Simulation summary

| Formula | Symmetry | Functional | net magnetic moment μ [μB per atom] |
|---|---|---|---|
| KNaZnO2 | C2/c | r²SCAN | 0.00 |
| CsCr5Te3Se5 | Cm | r²SCAN | 1.07 |
| Ni3CuBe2Si2 | P-4m2 | r²SCAN | 0.00 |
| FeS | P4₂/mnm | r²SCAN | 0.00 |